DFT results

formula	symmetry	measured	theory	E_form [eV per atom]
La2Po2O7	Fd-3m	-	DFT (r2SCAN)	-2.31
CoAl3O6	R3	-	DFT (r2SCAN)	-2.79
Pt3Si7	Im-3m	-	DFT (r2SCAN)	-0.12
CoSb2	P2_12_12	CoSb2 (P21/c): formation enthalpy = -13 kcal/mol, or -0.188 eV/atom (single crystal, 298 K)	DFT (r2SCAN)	-0.08
ZnReSbO7	P-3	-	r²SCAN+rVV10	-1.67
PuNi3-type PrNi3	-	-	DFT (r2SCAN)	-0.23
Mg6Cd6Sn12P23H	P1	-	HSEsol	-0.22
Cd12Zn3InNTe15	R3m	-	HSEsol	-0.46